DFT results

With PBE0, we obtain for Y2LaScSi4O14 in C2 (remark: doubtful: it includes the strain energy of another functional's geometry) an excess enthalpy over a mechanical mixture of C2 YScSi2O7 and C2 YLaSi2O7 of 21.10 meV atom⁻¹.